r2SCAN run on Sc3CuRu2 in P-3m1 (remark: doubtful: it includes the strain energy of another functional's geometry) finished: ΔH_f = -0.53 eV atom⁻¹